At the r2SCANh level, CsKTe (F-43m, no. 216) shows a calculated E_gap of 2.73 eV.

At the DFT-HSE06 level, Li2O (P4_2/mnm, no. 136) ((001) in-plane biaxial strain of +2%) shows a calculated Eg (direct) of 4.877 eV.